DFT results

With HSEsol, we obtain for Sc at the Ta position in Al3RhTa2 [P63/mmc, #194] (1 in 12) a near-Fermi-level density of states (DOS, window half-width ≈ 0.4 eV) of 0.443 states/eV per atom.
Calculations on Y substituting for Ba in Ba2CuO3 [Immm] (10% Y) with HSE06 yield a near-Fermi-level density of states (DOS, window half-width ≈ 0.4 eV) of 0.060 states/eV per atom.
With HISS, we obtain for the (010) CuRh5 surface [C2/m, #12] (3.8 Å film) a near-Fermi-level density of states (DOS, window half-width ≈ 0.2 eV) of 0.821 states/eV per atom.
With r2SCAN, we obtain for Ca4Cu [Pm-3m] a unit-cell parameter a of 5.702 Å.
With HSE06, we obtain for NbTi2Ge2 [P4/mbm, #127] a near-Fermi-level density of states (DOS, window half-width ≈ 0.2 eV) of 0.351 states/eV per atom.
Calculations on BaCuSn3 [I4mm] with MACE-MPA-0 (machine-learned potential) yield an atomic volume of 27.5 Å3/atom.
With MACE-MPA-0+D3(BJ) (machine-learned potential), we obtain for Cs3RbCa2H8 [Amm2] a VRH shear modulus G of 12.68 GPa, a Hill Young's modulus EH of 32.35 GPa, a highest Gamma-point phonon wavenumber of the calculated cell of 1271 cm^-1, a formation energy referenced to the I4/mmm phases of Cs2CaH4 and Rb2CaH4 of 2.156 meV atom⁻¹, a Poisson's ratio νH in the Hill approximation of 0.275 and a longitudinal sound velocity vl (polycrystalline) of 3.625 km s⁻¹.
With r2SCAN, we obtain for a slab cut parallel to the (001) plane of InZn3 (about 8 Å thick, with Al for the outermost In) a work function of 4.15 eV.